First-principles data

A (11-20) slab of O$_{3}$PbSn [R-3] (thickness t = 10.9 Å) was studied in r2SCAN+rVV10, where its E$_{vac}$ − E$_{VBM}$ equals 6.43 eV.
Within r2SCAN, a (100) slab of Ag$_{2}$BeS$_{4}$Sn [I-4] (thickness t = 14.1 Å) is found to have an E$_{vac}$ − E$_{VBM}$ of 5.63 eV.
Within HSE06, a (100) slab of Be$_{2}$P$_{2}$Sr [I4/mmm] (thickness t = 9.1 Å) is found to have an E$_{vac}$ − E$_{VBM}$ of 4.32 eV.
A (010) slab of Ca$_{2}$O$_{6}$PbSn [P2$_{1}$/c] (thickness t = 11.6 Å) was studied in SCAN+rVV10, where its E$_{vac}$ − E$_{VBM}$ equals 6.48 eV.
A 2D sheet of HfO$_{8}$W$_{2}$ [P-3m1] (1L) was studied in TASK, where its E$_{vac}$ − E$_{VBM}$ equals 9.53 eV.
Within HSE06, the (11-20) surface of Cd2HgSSe2 [P3m1] (8.5 Å film) is found to have an E$_{vac}$ − E$_{VBM}$ of 6.17 eV.
Within PBEsol, the (010) surface of BeHg5Te6 [Cm] (20.2 Å film) is found to have an E$_{vac}$ − E$_{VBM}$ of 4.85 eV.
Within LDA, a (100) slab of Ga$_{2}$STe$_{2}$ [Imm2] (thickness t = 6.2 Å) is found to have an E$_{vac}$ − E$_{VBM}$ of 5.52 eV.
Within r2SCAN+rVV10, a 2D sheet of Hf$_{2}$S$_{8}$SnZr [Pm] (1L) is found to have an E$_{vac}$ − E$_{VBM}$ of 6.84 eV.
Within PBEsol, a neutral Bi vacancy (5-fold site) in a sheet of Bi2Te3 (30-atom cell) is found to have an E$_{vac}$ − E$_{VBM}$ of 4.52 eV.
The (100) surface of In6PSb5 [C2] (20.4 Å film) was studied in HSE06, where its E$_{vac}$ − E$_{VBM}$ equals 4.90 eV.
Within HSE06, a (100) slab of AlBN$_{2}$ [P-4m2] (thickness t = 4.2 Å) is found to have an E$_{vac}$ − E$_{VBM}$ of 6.10 eV.
A (100) slab of ordered Mg$_{0.2}$Hg$_{0.4}$Zn$_{0.4}$Se [I-4m2] (thickness t = 6.2 Å) was studied in r2SCAN+D4, where its E$_{vac}$ − E$_{VBM}$ equals 5.60 eV.
The (100) surface of Al2BAs3 [I-4m2] (9.4 Å film) was studied in r2SCAN, where its E$_{vac}$ − E$_{VBM}$ equals 5.01 eV.
Within HSE06, a (11-20) slab of ordered Mg$_{0.25}$Cd$_{0.75}$S$_{0.25}$Te$_{0.75}$ [R3m] (thickness t = 11.2 Å) is found to have an E$_{vac}$ − E$_{VBM}$ of 5.98 eV.
Within PBEsol, a (010) slab of IrPTe [Pca2$_{1}$] (thickness t = 12.1 Å) is found to have an E$_{vac}$ − E$_{VBM}$ of 5.07 eV.